compound  space group  functional  remark  formation energy [eV/atom]
Co$_3$Zn$_2$Sn  #164  HSE  doubtful: it includes the strain energy of another functional's geometry  0.22
CePt$_2$P$_2$  #139  GGA-PBEsol  -  -0.90
Ni$_2$Co$_3$Cu$_3$Al$_2$  #6  r²SCAN  -  0.05
ordered FeIr$_2$Ga$_{0.5}$Al$_{0.5}$  #123  MACE-MPA-0 (machine-learned potential)  -  -0.34
SnTe2  Fd-3m  PBEsol+D3(BJ)  doubtful: it includes the strain energy of another functional's geometry  -0.05
BaPbZr$_2$O$_6$  #38  SevenNet-l3i5 (machine-learned potential)  -  -2.83
Pb5GeSn4  R3m  PET-MAD-S 1.6 (machine-learned potential)  -  0.14
TlInTe  #12  r²SCAN  -  -0.32
HfZrGeSe$_6$  #156  GGA-PBEsol  -  -0.70
ordered Cs$_{1.5}$Rb$_{0.25}$K$_{0.25}$AuP  #8  mBEEF  doubtful: it includes the strain energy of another functional's geometry  -0.55
strontium cobalt aluminum oxide (SrCoAlO6)  P-31c, no. 163  r²SCAN  doubtful: two programs disagree under PBEsol  -1.79
In$_5$AlSb$_6$  #6  r²SCAN  -  -0.24
GaScN2  P-3m1  rev-vdW-DF2  -  -1.09
Lu4InGaN2  P-6m2  PET-OMat-S (machine-learned potential)  -  -1.14
TiNb$_3$P$_4$  #25  PET-OMat-S (machine-learned potential)  -  -0.81
ordered Sn$_{0.5}$Ge$_{0.5}$  #186  AM05  doubtful: it includes the strain energy of another functional's geometry  0.04
ordered Pb$_3$MgTe$_{0.5}$S$_{0.5}$Se$_3$  #107  r²SCAN  -  -0.77
Ag2FeCuP2O8  P-4  LDA  doubtful: it includes the strain energy of another functional's geometry  -1.54
Co$_2$TlO$_3$  #2  PBE+U  -  -1.10
La$_4$Ir$_3$Zn  #25  GGA-PBEsol  -  -0.57
MgZn$_5$SeTe$_5$  #156  LDA  -  -0.39
CaMg$_6$Lu  #187  BEEF-vdW  -  -0.03
Ag$_5$FI$_4$  #139  r²SCAN  -  -0.46
Cu$_6$BiSn  #187  GAM  -  0.01
Ba$_2$PdSe  #166  MACE-MPA-0 (machine-learned potential)  -  -1.19
CuHg$_2$InS$_4$  #8  PET-OMat-S+D3(BJ) (machine-learned potential)  -  -0.35
Sr2Rh2Ni  Immm  GGA-PBEsol  -  -0.12
Na$_3$TaSe$_3$Te  #36  r²SCAN  -  -1.08
K$_2$HgGeSe$_4$  #121  LDA  -  -0.72
Fe$_4$Co$_2$PtNi$_3$  #38  BEEF-vdW  doubtful: it includes the strain energy of another functional's geometry  -0.06
InAl3AsPSb2  I212121  GGA-PBEsol  -  -0.20
ordered HgS$_{0.25}$Se$_{0.75}$  #156  GGA-PBEsol  -  -0.18